Simulation summary

Crystal	Space group	Case	Functional	Calculated band gap [eV]
tetragonal NiCu	I4₁/amd, tetragonal	-	vdW-DF-cx	0.00
Mg2Pb	Fm-3m	at 6 GPa	HSE06	0.26